First-principles data

WOCl4 adsorbed on a full inhibitor layer of aniline (bound by aniline → C6H6N* + ½ H2; 4.5 per nm²) on bare TiN(100) (1.78 nm² cell) was studied in r2SCAN+rVV10 (remark: the adsorbed precursor is ionized, so this holds only at about one per cell), where its shortest distance from the molecule's W to an inhibitor's H equals 3.14 Å, its height of the precursor's W above the undisturbed layer's top heavy atom equals 2.7 Å and its net Bader charge of the adsorbed molecule equals -0.58 e.